According to rVV10, Bi4Se4IBr2Cl (space group Cm) has a calculated band gap of 1.0 eV.

According to HSEsol, Eu1 La1 Po2 (space group P4/mmm, No. 123) (+0.75% shear strain between [001] and [100]) has a total magnetic moment per atom of 1.8 μ_B/atom.

According to SevenNet-l3i5 (machine-learned potential), K2 Lu4 Nb1 O12 Ta1 (space group Cm, No. 8) has a highest zone-center phonon frequency of the computed cell of 777.7 cm⁻¹.

According to optB88-vdW, Bi1 Ca2 Li2 Sb1 (space group P-6m2, No. 187) has a min. optical phonon freq. at Γ (imag. as negative) of -78.70 cm⁻¹.